Computed values

crystal  case  theory  remark  result
bare α-Al2O3(0001)  Pt atom (bonded to 8 C) of intact adsorbed Pt(MeCp)Me3, coverage 0.73 per nm²  r2SCAN ΔSCF on r2SCAN+rVV10 geometries  not checked against measurements; less sure for a transition metal in a compound  core-level Pt 4f7/2 binding-energy shift (relative to Pt bonded to 8 C in gaseous Pt(MeCp)Me3) 0.16 eV; initial-state part of the Pt 4f7/2 shift (relative to Pt bonded to 8 C in gaseous Pt(MeCp)Me3) 0.89 eV; final-state (screening) part of the Pt 4f7/2 shift (relative to Pt bonded to 8 C in gaseous Pt(MeCp)Me3) -0.73 eV
bare C54-TiSi2(001)  Pt atom (in C3H9Pt; bonded to 3 C, and to 2 Si and Ti of the surface) of reacted Pt(MeCp)Me3 (split into C3H9Pt (on Si and Ti) and C6H7 (on Ti)), coverage 0.64 per nm²  PBEsol ΔSCF on r2SCAN+rVV10 geometries  not checked against measurements; the thin slab distorts; the surface is metastable, as it has a lower form; other products may be lower; less sure for a transition metal in a compound  core-level Pt 4f7/2 binding-energy shift (relative to Pt bonded to 8 C in gaseous Pt(MeCp)Me3, after adding the adsorbate-free surface's work function) -2.09 eV
clean RuAl(110)  Pt atom (in C8H12Pt; bonded to 3 C, and to Al and 2 Ru of the surface) of reacted Pt(MeCp)Me3 (split into C8H12Pt (on Al and Ru), CH3 (on Al and Ru) and H (on Ru)), surface coverage 1.00 nm⁻²  PBEsol ΔSCF on r2SCAN+rVV10 geometries  not checked against measurements; other products may be lower; less sure for a transition metal in a compound  core-level Pt 4f7/2 binding-energy shift (relative to Pt bonded to 8 C in gaseous Pt(MeCp)Me3, after adding the adsorbate-free surface's work function) -1.95 eV
Ru(0001) surface with a 1/4 ML p(2×2) oxygen adlayer in hcp hollow sites  Pt atom (in C8H13Pt; bonded to 7 C, and to 2 Ru of the surface) of the adsorbed product of the step Pt(MeCp)Me3 → Pt(MeCp)Me2* + Me*, surface coverage 0.99 nm⁻²  r2SCAN ΔSCF on r2SCAN+rVV10 geometries  not checked against measurements; the product may have lower forms; less sure for a transition metal in a compound  core-level Pt 4f7/2 binding-energy shift (relative to Pt bonded to 8 C in gaseous Pt(MeCp)Me3, after adding the adsorbate-free surface's work function) -1.06 eV; initial-state part of the Pt 4f7/2 shift (relative to Pt bonded to 8 C in gaseous Pt(MeCp)Me3, after adding the adsorbate-free surface's work function) 1.72 eV; final-state (screening) part of the Pt 4f7/2 shift (relative to Pt bonded to 8 C in gaseous Pt(MeCp)Me3, after adding the adsorbate-free surface's work function) -2.78 eV
bare W(110)  Pt atom (in C8H13Pt; bonded to 4 C, and to 4 W of the surface) of reacted Pt(MeCp)Me3 (split into C8H13Pt (on W) and CH3 (on W)), coverage 0.88 per nm²  RPBE ΔSCF on r2SCAN+rVV10 geometries  not checked against measurements; other products may be lower; less sure for a transition metal in a compound  core-level Pt 4f7/2 binding-energy shift (relative to Pt bonded to 8 C in gaseous Pt(MeCp)Me3, after adding the adsorbate-free surface's work function) -1.59 eV
Ir(111) surface with a 1/4 ML (2×2) oxygen overlayer in fcc hollow sites  Pt atom (in C9H15Pt; bonded to 8 C) of the adsorbed product of the step Pt(MeCp)Me3 → C9H15Pt* + H* (Pt(MeCp)Me3 dissociates at a C-H bond of the ring's methyl), surface coverage 0.98 nm⁻²  PBEsol ΔSCF on r2SCAN+rVV10 geometries  not checked against measurements; the product may have lower forms; less sure for a transition metal in a compound  core-level Pt 4f7/2 binding-energy shift (relative to Pt bonded to 8 C in gaseous Pt(MeCp)Me3, after adding the adsorbate-free surface's work function) 0.08 eV
gaseous tetrakis(trifluorophosphine)platinum (Pt(PF3)4)  Pt atom (bonded to 4 P), isolated molecular species  HSE06 ΔSCF on r2SCAN+rVV10 geometries  its lab check passed, but lacked some of these elements; less sure for a transition metal in a compound  core-level Pt 4f7/2 binding-energy shift (relative to Pt bonded to 8 C in gaseous Pt(MeCp)Me3) 1.48 eV